{"compound": "Cu2ThH2", "space_group": "P6/mmm, no. 191", "method": "SevenNet-0 (machine-learned potential)", "K_0 [GPa]": 126}
{"compound": "V3Ta2CN4", "space_group": "P3m1, no. 156", "method": "MACE-MPA-0 (machine-learned potential)", "K_0 [GPa]": 269}